Computed values

## copper aluminum disulfide(001) slab (space group P-4m2, #115)
r2SCAN+rVV10 results
adsorption energy of H$_{2}$O calculated with this run's functional: -0.56 eV

## Ca$_{2}$Sc$_{2}$O$_{5}$(0001) slab (space group P-3m1, #164)
r2SCAN+rVV10 results
adsorption energy of H$_{2}$O calculated with this run's functional: -0.56 eV

## Tl$_{2}$ThTe$_{3}$(100) slab (space group Pnma, #62)
r2SCAN+rVV10 results
adsorption energy of H$_{2}$O calculated with this run's functional: -0.41 eV

## Ac$_{2}$MgHfTe$_{6}$(010) slab (space group P2$_{1}$/c, #14), slab: large
r2SCAN+rVV10 results
adsorption energy of H$_{2}$O calculated with this run's functional: -1.15 eV

## Ba$_{9}$Sc$_{2}$Hf$_{6}$O$_{23}$F$_{2}$(001) slab (space group I4/mmm, #139)
r2SCAN results
adsorption energy of H$_{2}$O calculated with this run's functional: -0.60 eV

## Li$_{2}$CdTiO$_{4}$(001) slab (space group I-42m, #121)
r2SCAN results
adsorption energy of H$_{2}$O calculated with this run's functional: -1.22 eV

## K$_{9}$HC$_{13}$O(OH)$_{8}$(100) slab (space group P-1, #2)
r2SCAN+rVV10 results
adsorption energy of H$_{2}$O calculated with this run's functional: -1.14 eV

## CsBO2 (space group Pnma), (001) surface
r2SCAN+rVV10 results
adsorption energy of H$_{2}$O calculated with this run's functional: -0.80 eV